DFT results

cubic perovskite SrFeO3 by r²SCAN -> enthalpy of formation -2.28 eV per atom
MgCd4Te5 (I-4m2) by HSEsol -> enthalpy of formation -0.64 eV per atom